First-principles data

Crystal, Case, Functional, Remark, ¹⁷⁷Hf principal hyperfine coupling constant (smallest in magnitude) [MHz], Intermediate-magnitude principal value of the ¹⁷⁷Hf hyperfine tensor [MHz], ¹⁷⁷Hf HFC principal value Aii (greatest in magnitude) [MHz]
baddeleyite-type hafnium(IV) oxide, "nearest-neighbor Ti_Hf–Zr_Hf pair, charge +1, spin 1/2, about C1 symmetry, nucleus: Hf with 7 O at 2.03 to 2.27 Å, 2.27 Å from the atom with the most spin", HSE06, hardly checked against measurements for such a metal; the isotropic part lacks core polarization, -11.7, -12.3, -13.8